Simulation summary

When Nd14Cu2P6S7 (space group P63/mmc, #194) is calculated with DFT (r2SCAN) (remark: 4f moments left out), the magnetic moment is 0.0 μB/atom.
When BaSi2PN5 (space group P212121) is calculated with r2SCAN+rVV10, the magnetic moment is 0.0 μB/atom.